Calculated properties

[PBEsol] hexagonal PW (P-6m2), P(i)^{0} defect, P-rich limit, 36-atom supercell: formation enthalpy = 5.35 eV